DFT results

According to DFT (PBEsol), TaNb3As2Bi2 [Cm] (-4.5% biaxial strain parallel to (010)) has an E_strain of 49.84 meV/atom and an average in-plane stress (tensile positive) of -9.668 GPa.
At the DFT (PBE) level, Cu4SnSiO8 [P2/m] ((001) plane strained biaxially by +3%, remaining dimensions unchanged) shows an E_strain of 14.30 meV/atom and an average in-plane stress (tensile positive) of 7.252 GPa.
At the DFT (PBEsol) level, Sc2Ge2Se2S3 [P3m1] (-0.5% biaxial strain parallel to (0001)) (remark: doubtful: it includes the strain energy of another functional's geometry) shows an E_strain of -3.357 meV/atom.
At the r2SCAN meta-GGA level, Ge2Sb2Se2Te3 [Cm] (+1.5% strain along [100], no Poisson relaxation) shows an E_strain of 0.778 meV/atom and a uniaxial stress (tension positive) of 0.604 GPa.
According to MS2, InAl2GaPAs3 [Pm] (+1.5% biaxial strain in the (001) plane) has an E_strain of 4.950 meV/atom and an average in-plane stress (tensile positive) of 2.232 GPa.
At the PBE+U level, CdMnO2 [C2/m] (uniaxial strain ε = +1.6% along [100]) (remark: doubtful) shows an E_strain of 1.427 meV/atom and a uniaxial stress (tension positive) of 2.305 GPa.
At the MACE-MPA-0+D3(BJ) (machine-learned potential) level, Mg3CdO4 [Pm-3m] (-1% biaxial strain in the (111) plane) shows an E_strain of 2.103 meV/atom and an average in-plane stress (tensile positive) of -3.226 GPa.
At the r2SCAN meta-GGA level, gamma-Li3VO4 (uniaxial strain ε = +1.5% along [001]) shows an E_strain of 0.449 meV/atom and a uniaxial stress (tension positive) of 1.091 GPa.